Computed values

[r2SCAN+D3(BJ)] CO₂ (Pbcn, No. 60), at 1 GPa (remark: doubtful): hole mass (harmonic mean over directions) = 2.752 m_e
[r²SCAN] CdAl4Sb4Se (R3m), +2.4% uniaxial strain along [11-20], other dimensions held: hole mass (harmonic mean over directions) = 0.217 m_e, energy relative to the unstrained cell = 4.907 meV/atom, uniaxial stress, positive in tension = 2.228 GPa
[r²SCAN] K₃SeO₄F (P-43m, No. 215), lattice parameters set to K₃TeO₄F values (remark: doubtful): hole mass (harmonic mean over directions) = 6.162 m_e
[mTASK] Zn₂OCl₂ (Fddd, No. 70): hole mass (harmonic mean over directions) = 1.126 m_e
[rVV10] C₁₆H₁₀ZnN₄O₂ (P-1, No. 2), at 2 GPa: hole mass (harmonic mean over directions) = 1.971 m_e
[rSCAN] MgBe3Se4 (P-43m): hole mass (harmonic mean over directions) = 0.453 m_e
[LDA] C₈H₈N₁₈O₈ (P-1, No. 2), +2% biaxial strain in (001), no Poisson relaxation (remark: doubtful: the result may have an error that comes from the set-up or the analysis): hole mass (harmonic mean over directions) = 5.819 m_e
[LDA] BeCu2GeS4 (I-4): hole mass (harmonic mean over directions) = 0.478 m_e
[rSCAN] Ba2BiTaO6 (Amm2) (remark: doubtful): hole mass (harmonic mean over directions) = 0.286 m_e
[BEEF-vdW] Sn2PtSe6 (P-3m1) (remark: doubtful: the gap is so narrow that the bands may be inverted): hole mass (harmonic mean over directions) = 1.290 m_e
[TASK] Tl₂LiAlH₆ (Fm-3m, No. 225): hole mass (harmonic mean over directions) = 0.463 m_e, median energy of the optical transitions = 6.440 eV
[PBEsol] Tl₂PbZn₂S₄ (C2/m, No. 12): hole mass (harmonic mean over directions) = 0.617 m_e
[PBEsol] Pb₃O₄ (Pbam, No. 55), at 6 GPa: hole mass (harmonic mean over directions) = 0.282 m_e
[PBEsol] Ag₄Cd₂SiGeS₈ (Pm, No. 6), +2% biaxial strain in (001), no Poisson relaxation: hole mass (harmonic mean over directions) = 0.550 m_e, energy relative to the unstrained cell = 7.241 meV/atom, mean in-plane stress, positive in tension = 2.648 GPa
[r2SCAN+D3(BJ)] La₂GeCl₂ (R-3m, No. 166): hole mass (harmonic mean over directions) = 0.879 m_e
[r2SCAN+D3(BJ)] AlGaS2 (Cm): hole mass (harmonic mean over directions) = 0.577 m_e